Simulation summary

post-reactive complex for RuF5 + SiH2Cl2 → RuHF4 + SiHCl2F (ligand exchange, gas phase), 2S + 1 = 4 / ωB97X-D3(BJ) / distance between the Ru and F atoms whose bond is broken in the reaction: 4.55 Å / MBO(Ru–F) for the bond broken during the reaction: 0.00 / distance between the Si and H atoms whose bond is broken in the reaction: 3.32 Å / MBO(Si–H) for the bond broken during the reaction: 0.00 / Ru-H bond distance (bond that forms during the reaction): 1.55 Å / MBO(Ru–H) for the bond formed during the reaction: 0.87
gaseous RuFCl, name: chlorofluororuthenium / ωB97X-D3(BJ) / distance between the ruthenium and fluorine atoms: 1.883 Å / distance between the ruthenium and chlorine atoms: 2.232 Å / θ_Cl-Ru-F: 180 °
gaseous RuF(CO)2⁻, singlet, anion of: dicarbonylfluororuthenium / ωB97X-D3(BJ) / distance between the ruthenium and fluorine atoms: 1.973 Å / centre-to-ligand Ru–C distance: 1.778 Å / angle between two Ru–C bonds: 81 ° / smallest angle between Ru–C and Ru–F bonds at the same Ru atom: 139 ° / maximum bond angle θ(C-Ru-F): 140 °
gaseous RuF2Cl2⁻, quartet, anion of: dichlorodifluororuthenium / ωB97X-D3(BJ) / centre-to-ligand Ru–F distance: 1.876 Å / centre-to-ligand Ru–Cl distance: 2.297 Å / angle between two Ru–Cl bonds: 180 ° / θ_Cl-Ru-F: 90 ° / angle between two Ru–F bonds: 180 °
gaseous RuF4 / PBE0-D3(BJ) / d_Ru-F (central atom-ligand bond): 1.836 Å / partial charge on the central Ru from IAO population analysis: 1.95 e / net Bader charge on the Ru center: 2.22 e
gaseous RuF(NH2), name: amidofluororuthenium / ωB97X-D3(BJ) / distance between the ruthenium and fluorine atoms: 1.904 Å / distance between the ruthenium and nitrogen atoms: 1.941 Å / θ_F-Ru-N: 180 °
the gas-phase protolysis RuOF4 + N2H4 → RuO(NH2NH)F3 + HF / ωB97X-D3(BJ) / first reactant's reacting Ru–F bond length: 1.83 Å / Mayer bond order of the reacting Ru-F bond in the first reactant: 0.83 / Hirshfeld atomic charge on ruthenium in reactant 1: 1.00 e / d(H–N) of the reacting bond in the second reactant: 1.02 Å / Mayer bond index for the H-N bond that reacts in the second reactant: 0.99
the reactant complex of the gas-phase ligand exchange RuOF4 + SiH3N(CH3)2 → RuO(N(CH3)2)F3 + SiH3F, singlet / ωB97X-D3(BJ) / distance between the Ru and F atoms whose bond is broken in the reaction: 1.95 Å / MBO(Ru–F) for the bond broken during the reaction: 0.60 / distance between the Si and N atoms whose bond is broken in the reaction: 1.86 Å / MBO(Si–N) for the bond broken during the reaction: 0.77 / Ru-N bond distance (bond that forms during the reaction): 2.11 Å / MBO(Ru–N) for the bond formed during the reaction: 0.62
pre-reaction complex for the gas-phase abstraction reaction RuF5 + H → RuF4 + HF, quintet / ωB97X-V / distance between the Ru and F atoms whose bond is broken in the reaction: 1.83 Å / MBO(Ru–F) for the bond broken during the reaction: 0.88 / H-F bond distance (bond that forms during the reaction): 2.53 Å / MBO(H–F) for the bond formed during the reaction: 0.00
gaseous RuF2Cl, name: chlorodifluororuthenium / ωB97X-D3(BJ) / centre-to-ligand Ru–F distance: 1.842 Å / distance between the ruthenium and chlorine atoms: 2.210 Å / θ_Cl-Ru-F: 99 ° / angle between two Ru–F bonds: 161 °
the gas-phase silylation RuF5 + Si2H6 → Ru(SiH3)F4 + SiH3F / ωB97X-D3(BJ) / first reactant's reacting Ru–F bond length: 1.83 Å / Mayer bond order of the reacting Ru-F bond in the first reactant: 0.89 / Hirshfeld atomic charge on ruthenium in reactant 1: 1.02 e / Si-Si bond length (reacting bond, second reactant): 2.33 Å / MBO(Si–Si) for the reacting bond in the second reactant: 0.95 / q(Si) (Hirshfeld, reacting atom of reactant 2): 0.2 e
abstraction RuF5(g) + H(g) → RuF4(g) + HF(g) / ωB97X-D3(BJ) / first reactant's reacting Ru–F bond length: 1.83 Å / Mayer bond order of the reacting Ru-F bond in the first reactant: 0.89 / Hirshfeld atomic charge on ruthenium in reactant 1: 1.02 e
the product complex of the gas-phase ligand exchange RuF5 + AlH(CH3)2 → RuHF4 + Al(CH3)2F, quartet / ωB97X-V / distance between the Ru and F atoms whose bond is broken in the reaction: 3.73 Å / MBO(Ru–F) for the bond broken during the reaction: 0.00 / distance between the Al and H atoms whose bond is broken in the reaction: 3.22 Å / MBO(Al–H) for the bond broken during the reaction: 0.00 / Ru-H bond distance (bond that forms during the reaction): 1.53 Å / MBO(Ru–H) for the bond formed during the reaction: 0.97
product-complex minimum on the gas-phase potential energy surface for the protolysis RuF5 + N2H4 → Ru(NH2NH)F4 + HF, 2S + 1 = 4 / ωB97X-D3(BJ) (remark: spin-contaminated) / distance between the Ru and F atoms whose bond is broken in the reaction: 3.72 Å / MBO(Ru–F) for the bond broken during the reaction: 0.00 / distance between the H and N atoms whose bond is broken in the reaction: 2.91 Å / MBO(H–N) for the bond broken during the reaction: 0.00 / Ru-N bond distance (bond that forms during the reaction): 2.20 Å / MBO(Ru–N) for the bond formed during the reaction: 0.76